Calculated properties

Crystal	Symmetry	Method	Remark	B_0 [GPa]
Ta₃TiNb₁₀Pd₂	Pmmm	PET-MAD-S 1.6 (machine-learned potential)	-	144
Mg₃Pd₃Ga₂	Cmcm	MACE-MPA-0 (machine-learned potential)	-	76
Ba₂SrO₃	Fddd	MACE-MPA-0 (machine-learned potential)	-	68
Sc2Zr3Ni2	C2/m	PET-OMat-S (machine-learned potential)	-	86
Fe2Pt4Pd3	C2/m	EAM (force field)	-	259
Sc₅Co	C2/m	PET-OMat-S (machine-learned potential)	-	57
Ru₂CoNiGe₄	Cm	PBEsol	-	178
HfZr5Au2N2	I4/mmm	PET-OMat-S (machine-learned potential)	-	161
Mo2WMn6Si3	C2/m	r²SCAN	-	281
Ti₂TaW₂Mo₄	C2/m	PBEsol	-	234
Ca₃LaAl₈	R3m	HSE06	-	61
ZrPdSn	Pnma	MACE-MPA-0 (machine-learned potential)	doubtful: it relaxed to a cell whose proportions differ from the given one's by over 8%	133
Al4B2As3Sb3	Cm	PBEsol	-	73
PtPd₂Ag₆	C2/m	PET-OMat-S (machine-learned potential)	-	117
ScHfCu	P4/nmm	PET-MAD-S 1.6 (machine-learned potential)	-	82
BaGeAsP	I2₁2₁2₁	PBEsol	-	47
Zn₄RuO₆	R3̄c	SevenNet-l3i5 (machine-learned potential)	-	117
PbSnO₃	R3c	HSE06	-	130
Sn6Te3Se2	C2/m	PET-OMAD-S (machine-learned potential)	-	37
Pt₃Ir₂Co	Cmmm	MACE-MPA-0 (machine-learned potential)	-	291
Pt4ZnAl3	I4/mmm	PET-MAD-S 1.6 (machine-learned potential)	-	171
Pt3ZnPbSb	Amm2	r²SCAN	-	123
Cs₂InBr₃Cl₂	Cm	SG4	-	6
Nb₂PdS₆	C2/m	rVV10	-	47
NbMoN₂	P3̄1m	PET-MAD-S 1.6 (machine-learned potential)	-	295
Ti₄Co₃Pd	R3̄m	r²SCAN	doubtful	156
Ta4CrW3N4	I4mm	MACE-MPA-0 (machine-learned potential)	-	311
MoCoSi	F-43m	PBEsol	-	224
Ti₆W₃Co₂Ni	Cmmm	r²SCAN	doubtful: the cells may be in different spin or electronic states, so their differences needn't come from the stated change	190
CdHg₃S₂Se₂	Amm2	Stillinger-Weber (force field)	-	59
MgCd₃HgSeTe₄	P1	PBEsol	-	42
HgIn₄P₄S	R3m	PET-MAD-S 1.6 (machine-learned potential)	-	63